Calculated properties

crystal & system & functional & remark & A_iso(69Ga) of the atom with the highest spin population, q = 0 [MHz] \\
\hline
interstitial H near the interface of amorphous SiO2 on β-Ga2O3(010) & 1.6 Å into the amorphous SiO2 from interface 2, bonded to 1 O at charge +1, bonded to 1 Ga at charge -1 & DFT-HSE06 & one site in one model; the H stays a proton, with its electrons on the stack's own atoms; this method missed its lab check & 3280.0 \\